* SiCl2OH* → SiClOH* + Cl* on the Mo/Si-terminated (110) surface of tetragonal MoSi2: rev-vdW-DF2 (remark: the saddle is mainly another motion than the bond's breaking) Si-Cl distance in the transition state (breaking bond) 2.47 Å, magnitude of the transition state's imaginary frequency (rigid slab) 28 cm-1, net Bader charge on the adsorbate in the transition state -0.57 e, zero-point correction to the forward barrier 0.00 eV
* the reaction Si2Cl6* → SiCl2SiCl3* + Cl* on Si-terminated TaSi2(10-12): rev-vdW-DF2 Si-Cl distance in the transition state (breaking bond) 2.20 Å, magnitude of the transition state's imaginary frequency (rigid slab) 39 cm-1, net Bader charge on the adsorbate in the transition state -0.34 e, zero-point correction to the forward barrier -0.02 eV
* the reaction SiCl4* → SiCl3* + Cl* on Ir(111): rev-vdW-DF2 (remark: the saddle is mainly another motion than the bond's breaking) Si-Cl distance in the transition state (breaking bond) 2.06 Å, magnitude of the transition state's imaginary frequency (rigid slab) 121 cm-1, net Bader charge on the adsorbate in the transition state -0.02 e, zero-point correction to the forward barrier -0.02 eV
* reaction SiH2Cl* → SiH2* + Cl* on Si-terminated ZrSi2(021) (axes c < a < b): rev-vdW-DF2 (remark: the barrier may be too low, as DFT didn't follow the whole path) Si-Cl distance in the transition state (breaking bond) 2.65 Å, magnitude of the transition state's imaginary frequency (rigid slab) 57 cm-1, net Bader charge on the adsorbate in the transition state -0.67 e, zero-point correction to the forward barrier -0.03 eV
* SiCl3CH2CHCH2(a) → SiCl2CH2CHCH2(a) + Cl(a) on CoSi(100)-Co/Si: rev-vdW-DF2 (remark: DFT didn't follow the whole path) Si-Cl distance in the transition state (breaking bond) 2.19 Å, magnitude of the transition state's imaginary frequency (rigid slab) 88 cm-1, net Bader charge on the adsorbate in the transition state -0.38 e, zero-point correction to the forward barrier -0.02 eV
* SiHCl(a) → SiH(a) + Cl(a) on NiSi(111)-Ni/Si: rev-vdW-DF2 Si-Cl distance in the transition state (breaking bond) 2.39 Å, magnitude of the transition state's imaginary frequency (rigid slab) 37 cm-1, net Bader charge on the adsorbate in the transition state -0.25 e, zero-point correction to the forward barrier -0.02 eV
* loss of one Cl atom from adsorbed SiH2Cl2 to the W(110) surface, leaving SiH2Cl* and Cl*: rev-vdW-DF2 (remark: it probably has a faster way to split) Si-Cl distance in the transition state (breaking bond) 2.56 Å, magnitude of the transition state's imaginary frequency (rigid slab) 125 cm-1, net Bader charge on the adsorbate in the transition state -0.92 e, zero-point correction to the forward barrier -0.02 eV
* the reaction cyclo[C(CH3)(SiCl2)CHCHCHCH]* → cyclo[C(CH3)(SiCl)CHCHCHCH]* + Cl* on Sc/Si-terminated ScSi(010) (axes c < a < b): rev-vdW-DF2 Si-Cl distance in the transition state (breaking bond) 2.69 Å, magnitude of the transition state's imaginary frequency (rigid slab) 87 cm-1, net Bader charge on the adsorbate in the transition state -1.27 e, zero-point correction to the forward barrier -0.02 eV